compound & method & hole barrier from the first layer into the second [eV] & calculated first layer's gap [eV] & calculated second layer's gap [eV] \\
\hline
PbSnO3/KNb0.75Sb0.25O3 on KNb0.75Sb0.25O3(001) & a dielectric-dependent hybrid + SOC & 0.649 & 3.184 & 3.199 \\